Calculated properties

amorphous In-Ga-Zn-O (In:Ga:Zn = 1:2:1), O atom (bonded to 3 Ga at 1.83 to 1.95 Å), non-defective cell, melt-quench realization 2 by r2SCAN with semicore states (remark: such values missed their lab check; a learned potential made the glass) -> quadrupole coupling C_Q of ¹⁷O 5.01 MHz
vacuum-separated HfO2 (111) slab containing 5 cation planes and constructed from the nonpolar orthorhombic structure (space group Pbcn), lattice allowed to relax in the film plane, areas evaluated as cut, nothing adsorbed, axes of the 4.9 × 5.7 × 5.2 Å cell by PBEsol on r2SCAN+rVV10 geometries (remark: not checked against measurements) -> energy of the crystal that it was cut from relative to the bulk monoclinic (P21/c) phase 133.1 meV per cation
gas-phase electron-impact dissociative ionization e + CH2FCHF → CH2F⁺ + CHF + 2e, parent molecule: 1,2-difluoroethyl radical by ωB97M-V//ωB97X-D3(BJ) (remark: not checked against measurements) -> thermochemical threshold energy at 0 K 12.68 eV
rearranged form of fluorinated β-Ga2O3(010), with terminal F and bridging F, after replacing 2.2 O per nm² by 2 F each, removal of one surface atom as GaF3(g), 1.37 nm² cell by HSE06//r2SCAN+rVV10 (remark: not checked against measurements; a rebuilt layer, which a real surface needn't reach; an upper bound) -> removal energy (at the easiest site found, with any ligands taken from the surface) 2.81 eV
amorphous In-Ga-Zn-O (In:Ga:Zn = 5:1:3), O atom (of those within 4 Å) whose 1s level changes most at an O vacancy holding one H (charge +1) by LAK ΔSCF on r2SCAN geometries (remark: not checked against measurements; a learned potential made the glass; without the cell's charged background, about 0.2 eV higher per unit of positive charge; some sites aren't minima in HSE06; some sites include a lasting rearrangement of the glass) -> core-level O 1s binding-energy shift (relative to its element's mean in the defect-free film, mean over 12 sites) 0.09 eV, core-level O 1s binding-energy shift (relative to its element's mean in the defect-free film, lowest of 12 sites) -0.73 eV, core-level O 1s binding-energy shift (relative to its element's mean in the defect-free film, highest of 12 sites) 0.57 eV, core-level O 1s binding-energy shift (relative to its element's mean in the defect-free film, mean over the 3 sites where it's bonded to 2 In, 1 Ga and 1 Zn) 0.37 eV, core-level O 1s binding-energy shift (relative to its element's mean in the defect-free film, mean over the 3 sites where it's bonded to 3 In and 1 Zn) 0.06 eV
hexagonal Ca-Cu compound CaCu5 in P6/mmm by r2SCAN + Boltzmann transport (remark: this method missed its lab check) -> phonon-limited resistivity at 295 K (along a) 7.24 μΩ cm, phonon-limited resistivity at 295 K (along c) 3.81 μΩ cm, phonon-limited resistivity at 295 K (averaged over directions) 5.57 μΩ cm
a Si dangling bond (backed by two N and one O) with added H near the interface of SiO2 on Si3N4, 0.7 Å into the amorphous Si3N4 from interface 2 by hybrid DFT (HSE06) (remark: one site in one model; its depth differs with its charge; a lower structure may be missing; not checked against measurements) -> binding energy (positive if bound) relative to a free H atom (Fermi level at the VBM of amorphous Si3N4) 1.98 eV
gaseous Si(NH2)(OMe)3, name: aminotrimethoxysilane by binary-encounter-Bethe (BEB) theory on Hartree-Fock orbitals with an ωB97M-V threshold (remark: not checked against measurements) -> electron-impact ionization rate coefficient (Maxwellian electrons, kT = 2 eV) 2.2e-16 m³/s, electron-impact ionization rate coefficient (Maxwellian electrons, kT = 3 eV) 2.1e-15 m³/s, electron-impact ionization rate coefficient (Maxwellian electrons, kT = 5 eV) 1.6e-14 m³/s, electron-impact ionization rate coefficient (Maxwellian electrons, kT = 10 eV) 9.9e-14 m³/s